With PBE0@PBE, we obtain for a 2D slab of monoclinic ordered Hf0.5Zr0.5S2 (space group C2/m, #12) (1-layer slab) a CBM depth below vacuum of 4.55 eV. With r2SCAN, we obtain for orthorhombic molybdenum tungsten oxide MoW2O9 (space group Cmmm, #65) a Γ-point frequency of the computational cell's topmost phonon branch of 978.9 cm⁻¹. With PW91, we obtain for corundum-type Ti2O3 (remark: doubtful) a density of states N(E) averaged over approximately EF ± 0.4 eV of 0.474 states/eV per atom. With PBEsol, we obtain for a neutral missing O atom (VO) (site 2 of 2) in rhombohedral ordered MgGe0.5Si0.5O3 (space group R3, #146) (40-atom supercell, referenced to the pure elements) an E_form of 5.92 eV.